Computed values

formula & case & theory & remark & result \\
\hline
carbon at the Σ3 (111)[1-10] symmetric tilt grain boundary in fcc copper & areal solute density 1/0.66 nm⁻² & r²SCAN & only its sign was checked against measurements & ΔW$_{sep}$ per solute atom (Rice-Wang), solute at the most stable site of either fracture surface, negative for embrittlement -0.26 eV; change in work of separation per unit area (solute at its most stable site on either fracture surface) -0.06 J m-2 \\
(114)[1-10] symmetric tilt GB of C11b MoSi$_2$ with an interstitial N solute & areal solute density 1/0.81 nm⁻² & RPBE & not checked against measurements; the fracture surfaces are metastable & ΔW$_{sep}$ per solute atom (Rice-Wang), solute at the most stable site of either fracture surface, negative for embrittlement -1.69 eV \\
H at the coincidence interface of Mo(110) with Ti-terminated TiN(111) & one solute atom per 0.98 nm², matched at 14:13 surface cells, rotated by 0.8°, TiN strained by 0.2% and -2.7% & r²SCAN & this method missed its lab check; an idealized interface, with no sites tried inside the TiN & Rice-Wang change in work of separation per solute atom, solute on the TiN fracture surface (negative if embrittling) -0.89 eV; change in interfacial work of separation ΔW$_{sep}$ per area, solute on the TiN side after fracture -0.15 J m-2 \\
Co in bcc W at the Σ = 3 symmetric tilt boundary, GB plane (111), rotation axis [1-10] & areal solute density 1/0.70 nm⁻² & RPBE & only its sign in r2SCAN was checked against measurements & ΔW$_{sep}$ per solute atom (Rice-Wang), solute at the most stable site of either fracture surface, negative for embrittlement 0.31 eV \\
(112)[1-10] symmetric tilt GB of C11b WSi$_2$ with an interstitial N solute & areal solute density 1/0.82 nm⁻² & RPBE & not checked against measurements & solute-induced change in the work of separation per solute atom in the Rice-Wang model, solute staying where cleavage leaves it (negative = embrittling) -2.07 eV \\
Co segregant at the coincidence interface between Cu(111) and β-Si$_3$N$_4$(0001) & interfacial solute density of one atom per 0.50 nm², 9:1 surface cells in coincidence at 0°, Si$_3$N$_4$ side strained by -0.3% and -0.3% & r²SCAN & this method missed its lab check; an idealized interface, with no sites tried inside the Si3N4; the conductor would break within itself first; the fracture surfaces are metastable & Rice-Wang ΔW$_{sep}$ per solute, solute retained on the cleaved Cu surface (< 0 embrittling) 0.28 eV; W$_{sep}$(segregated) − W$_{sep}$(clean), solute on the Cu free surface 0.09 J m-2 \\
C at the Rh/TiN coincidence phase boundary with (111) planes facing each other and N-terminated TiN & interfacial solute density of one atom per 1.00 nm², 16:13 surface cells in coincidence at 13.9°, TiN side strained by -0.4% and -0.4% & GGA-PBEsol & the same calculation in r2SCAN missed its lab check; an idealized interface, with no sites tried inside the TiN & Rice-Wang ΔW$_{sep}$ per solute, solute retained on the cleaved Rh surface (< 0 embrittling) -0.59 eV \\
Sb substituting for Si at the (101) twin boundary in C54 TiSi2 & one solute atom per 0.80 nm², with a the shortest axis and c the longest & r²SCAN & not checked against measurements; the host has moments that may be an artifact & ΔW$_{sep}$ per solute atom (Rice-Wang), solute at the most stable site of either fracture surface, negative for embrittlement -2.08 eV; change in work of separation per unit area (solute at its most stable site on either fracture surface) -0.41 J m-2; E$_{seg}$^FS (substitutional in bulk TiSi$_2$ → lowest-energy site on either fracture surface, negative = bound) -1.78 eV \\